[r²SCAN+rVV10] AgScSe2 (R3m, no. 160): mass per unit volume = 5.51 g/cm³, ΔE vs. competing phases = 25 meV atom⁻¹, cohesive energy = 4.46 eV/atom; vs measured: AgScSe2 (orthorhombic, AgErSe2 type, P212121): density = 5.33 g/cm³ (X-ray density)
[r2SCAN meta-GGA] Nb2Mn (I4/mmm, no. 139): ΔE_f = 0.1 eV/atom